First-principles data

When Pd2Si [Fm-3m] is calculated with MACE-MPA-0 (machine-learned potential) (remark: without LO-TO splitting), the top optical phonon is 293 cm⁻¹. When ordered Mg2Sn0.5Ge0.5 [P4/mmm, no. 123] is calculated with r2SCAN meta-GGA, the calculated smallest direct gap is 0.192 eV. When In2Ag3Au [P-6m2, no. 187] is calculated with MACE-MPA-0 (machine-learned potential) (remark: without LO-TO splitting), the top optical phonon is 144 cm⁻¹. When NiCoFe [P3m1, no. 156] is calculated with DFT (PBEsol), the mean Fermi velocity is 2.413 10⁵ m/s. We ran r2SCAN meta-GGA on VMo2WS8 [Imm2, no. 44] (+0.75% [001]/[010] shear strain) and found that its calculated band gap is 0.00 eV. We ran r2SCAN meta-GGA on MoPtNiAl3 [Amm2] (-1.2% uniaxial strain along [100]) and found that its longest distance from Mo to its first shell of neighbours is 2.963 Å and its mean transverse strain is 0.472 %. When CdCo3N [Pm-3m, no. 221] is calculated with r2SCAN meta-GGA, the net moment is 0.75 μB per atom. When NbCu [R-3m] is calculated with DFT (PBEsol), the density of states within about 0.2 eV of the Fermi level is 0.869 states/eV per atom and the mean Fermi velocity is 5.309 10⁵ m/s. When GeSi3C3Sn [Cm] is calculated with DFT (PBEsol), the density of states within about 0.2 eV of the Fermi level is 0.135 states/eV per atom. When HfCs4GeCl12 [R-3m, no. 166] is calculated with r2SCAN meta-GGA, the lowest optical phonon at the zone centre (negative if imaginary) is 26.35 cm⁻¹, the mean electronic relative permittivity is 2.755 and the long-wavelength refractive index (mean over directions) is 1.660. We ran DFT (PBEsol) on TiNb [R-3m] and found that its volume is 16.9 Å³ per atom. When Zr2SrBaO6 [P4/mmm, no. 123] (under uniaxial strain of +2.4% in the [001] direction) is calculated with TPSS, the volume is 14.9 Å³ per atom. We ran HSE06 hybrid DFT on a free-standing 2D crystal of ordered InTe0.5Se0.5 (uniaxial strain of -2% in the sheet plane, transverse to the shortest primitive vector) (remark: doubtful) and found that its ionization potential is 5.59 eV. We ran DFT (PBEsol) on Cd2HgSTe2 [Imm2] (remark: doubtful: the gap is so narrow that the bands may be crossed or inverted) and found that its calculated band gap is 0.05 eV. When a free-standing 2D crystal of NbSe2 is calculated with PET-MAD-S 1.6 (machine-learned potential), the lowest optical phonon at the zone centre (negative if imaginary) is 109.2 cm⁻¹. We ran DFT (PBEsol) on SnGe [P3m1] and found that its lattice constant a is 4.310 Å, its lattice constant c is 14.23 Å, its density is 5.552 g/cm³ and its mean distance to the nearest neighbour is 2.609 Å. When GeC3 [Imm2, no. 44] is calculated with DFT (PBEsol), the lattice constant a is 2.828 Å, the lattice constant b is 9.652 Å, the lattice constant c is 5.037 Å, the density is 5.249 g/cm³ and the mean distance to the nearest neighbour is 1.634 Å. When a free-standing 2D crystal of P is calculated with DFT-LDA, the calculated band gap is 0.55 eV. We ran rigid-ion Morse (force field) on ordered Mg0.5Zn0.5O [R3m, no. 160] (under uniaxial strain of -1.2% in the [11-20] direction) and found that its energy relative to the unstrained cell is 0.503 meV/atom and its uniaxial stress, positive in tension is -1.163 GPa. We ran DFT (PBE) on YCoGa5 [P4/mmm] (+3% biaxial strain in the (001) plane) and found that its strain normal to the (001) plane is -1.698 %. When AlGaInAs3 [P3m1, no. 156] (+1.8% [0001]/[11-20] shear strain) is calculated with HSE06@PBE, the calculated smallest direct gap is 0.885 eV. We ran DFT-LDA on InB5N3P3 [P3m1] and found that its volume is 11.3 Å³ per atom. We ran PET-OMAD-S (machine-learned potential) on GaPb2SbO6 [P4/mmm, no. 123] ((100) in-plane biaxial strain of +2%, no out-of-plane cell relaxation) and found that its energy relative to the unstrained cell is 10.38 meV/atom and its mean in-plane stress, positive in tension is 6.235 GPa. When Cu4As2S [P4/mmm, no. 123] is calculated with DFT (PBE), the volume is 17.2 Å³ per atom.